DFT results

With r2SCAN, we obtain for an interstitial He atom in Pd [#225] (lowest-energy site, He coordinated by 6 Pd) (remark: run without spin, though r2SCAN would give the crystal moments) a shortest He-Pd interatomic distance of 2.12 Å and a distance between the He atom and the closest Pd site of the perfect lattice of 1.96 Å.